dicobalt silicide in P6_3/mmc
functional: PET-OMat-S (machine-learned potential)
minimum optical phonon frequency ω_min at the Γ point (imaginary modes negative): -32.96 1/cm

Co3Al2Ge2 in Immm, +1% biaxial strain in the (100) plane
functional: r²SCAN
D(E) averaged from about 0.2 eV below to about 0.2 eV above E_F: 0.402 states/eV per atom
elastic strain energy: 2.176 meV atom⁻¹
avg. in-plane stress (+ = tension): 2.841 GPa

Ti2In in P63/mmc
functional: PBEsol+DMFT
computed electronic band gap: 0.00 eV

Ca1 Ge3 Rh1 in I4mm
functional: r²SCAN
computed electronic band gap: 0.00 eV

F1 Mg1 O2 Sb1 in P2_1/m
functional: r2SCAN+rVV10
atomic volume: 13.1 A^3/atom

Mg2 S3 Se1 Zn2 in P3m1, +2% [11-20] uniaxial strain, lateral dimensions fixed
functional: HSE12s
computed lowest direct bandgap: 2.966 eV
elastic strain energy: 2.708 meV atom⁻¹
σ (uniaxial, tension positive): 1.935 GPa

Cr1 Pb3 Se1 Te3 in R3m
functional: SevenNet-l3i5 (machine-learned potential)
atomic volume: 30.8 A^3/atom

Cu3 Sc1 Y2 in P4/mmm
functional: HSE06
computed electronic band gap: 0.00 eV